Calculated properties

Calculations on P6_3/mmc MoSe2(0001) covered by P-3m1 SnS2(0001) with r2SCAN+rVV10 with HSE06 band edges yield a valence band offset (film relative to the substrate) of -1.74 eV and a conduction band offset (film relative to the substrate) of -0.855 eV.

Calculations on I4/mmm Rb2HgO2(001) covered by Fm-3m KF(100) with r2SCAN+rVV10 with HSE06 band edges yield a valence band offset (film relative to the substrate) of -3.36 eV and a conduction band offset (film relative to the substrate) of 1.65 eV.

Calculations on Pbca HfO2(001) covered by Fm-3m MgS(100), lattice match 2 with r2SCAN+rVV10 with HSE06 band edges yield a valence band offset (film relative to the substrate) of 1.88 eV and a conduction band offset (film relative to the substrate) of -0.298 eV.

Calculations on I-42d CuBSe2(101) covered by P4_2/mnm ZnF2(100), lattice match 2 with r2SCAN+rVV10 with HSE06 band edges yield a valence band offset (film relative to the substrate) of -4.32 eV and a conduction band offset (film relative to the substrate) of -0.512 eV.

Calculations on Fm-3m AgCl(100) covered by Fm-3m KCl(100) with r2SCAN+rVV10 with HSE06 band edges yield a valence band offset (film relative to the substrate) of -1.90 eV and a conduction band offset (film relative to the substrate) of 2.34 eV.

With r2SCAN+rVV10 with HSE06 band edges, we obtain for P3121 GaPO4(0001) on I-42d SiO2(101) a valence band offset (film relative to the substrate) of -0.143 eV and a conduction band offset (film relative to the substrate) of -1.26 eV.

Calculations on Cmc2_1 Sr2Nb2O7(010) covered by Pm-3m BaZrO3(100) with r2SCAN+rVV10 with HSE06 band edges yield a valence band offset (film relative to the substrate) of 1.19 eV and a conduction band offset (film relative to the substrate) of 1.81 eV.

With r2SCAN+rVV10 with HSE06 band edges, we obtain for R-3m KLuS2(0001) covered by R-3m NaLuS2(0001) a valence band offset (film relative to the substrate) of 0.00521 eV and a conduction band offset (film relative to the substrate) of -0.0294 eV.

With r2SCAN+rVV10 with HSE06 band edges, we obtain for Pna2_1 ZnGeN2(010) covered by Fm-3m BaF2(111) a valence band offset (film relative to the substrate) of -3.77 eV and a conduction band offset (film relative to the substrate) of 1.80 eV.